First-principles data

[RuF3(H2O)3] = [RuF3(OH)(H2O)2]⁻ + H⁺ in aqueous solution / ωB97M-V/C-PCM//B3LYP-D4 with no outer waters and a literature proton hydration energy (remark: the same calculation in ωB97M-V/SMD missed its lab check) / ionisation constant pKa at 25 °C: 4.5
H⁺ release from C3H6O3 forming C3H5O3⁻ in aqueous medium, ligand, in any protonation state: L-lactate / PBE0-D3(BJ)/SMD//B3LYP-D4 with no outer waters and a literature proton hydration energy (remark: the same calculation in ωB97M-V/SMD missed its lab check; the method's mean absolute error on like measurements is 3.8 log units) / ionisation constant pKa at 25 °C: 6.1